Computed values

Within DFT-PBEsol, LaYIrPd (F-43m, No. 216) is found to have a B0 of 107 GPa.